DFT results

crystal, system, theory, remark, log10 of the uptake rate on W(110) over that on La2O3 (150 °C), log10 of the uptake rate on W(110) over that on La2O3 (250 °C), log10 of the uptake rate on W(110) over that on La2O3 (350 °C)
"bare W(110) versus hydroxylated hexagonal La2O3(0001), with 10.0 OH per nm²", "initial uptake of tetrakis(dimethylamido)hafnium with no inhibitor, precursor at 10 Pa", transition-state theory on r2SCAN+rVV10 (no better than guessing on published processes), "this method missed its lab check on sticking probabilities; first steps on ideal surfaces, not a film's selectivity; the slab has a lower form; this approach missed its lab check on selectivity; uptake on W(110) may be too high", 0.0, 0.0, 0.0